Calculated properties

Crystal  Space group  Functional  Remark  E_f [eV atom⁻¹]
Cd₄Mg₃S₆Se  R3m, no. 160  hybrid DFT (HSE06)  doubtful: it includes the strain energy of another functional's geometry  -1.1
Au₅SnSb  P4/mmm, no. 123  DFT (PBEsol)  -  0.0
Ga₃AlNAs₃  Pmm2, no. 25  DFT (PBEsol)  -  -0.3
MnIr₃Ga₄  Im-3m, no. 229  DFT (PBEsol)  not the ground state  -0.3